First-principles data

Within PBE, CO2 (Fm-3m, no. 225) (remark: doubtful: it includes the strain energy of another functional's geometry) is found to have an energy relative to the P6222 structure of 2902 meV/atom.
CdF2 (P4_2/mnm, no. 136) was studied in PET-MAD-S 1.6 (machine-learned potential), where its energy relative to the P6222 structure equals -303.6 meV/atom.
stishovite (SiO2) (P4_2/mnm, no. 136) was studied in AM05 (remark: doubtful: it includes the strain energy of another functional's geometry), where its energy relative to the P6222 structure equals 100.6 meV/atom.
Within r2SCAN, tetragonal rutile SnO2 (remark: doubtful: it includes the strain energy of another functional's geometry) is found to have an energy relative to the P6222 structure of -496.6 meV/atom.
argutite (GeO2) was studied in rigid-ion Morse (force field), where its energy relative to the P6222 structure equals -33.10 meV/atom.
Within PBEsol+SOC, WSi2 (P6/mmm, no. 191) (remark: doubtful: it includes the strain energy of another functional's geometry) is found to have an energy relative to the P6222 structure of 609.5 meV/atom.
Within AM05, TiO2 (P3_121, no. 152) (remark: doubtful: it includes the strain energy of another functional's geometry) is found to have an energy relative to the P6222 structure of 0.02 meV/atom.
Within LDA (VWN), Mg2Ni (Fm-3m, no. 225) (remark: doubtful: it includes the strain energy of another functional's geometry) is found to have an energy relative to the P6222 structure of 239.9 meV/atom.